Compound; Symmetry; Functional; Remark; Net moment [μB/atom]
cubic IrHo; Pm-3m, cubic; HSE06+D3; "in its own antiferromagnetic order; 4f moments left out"; 0.00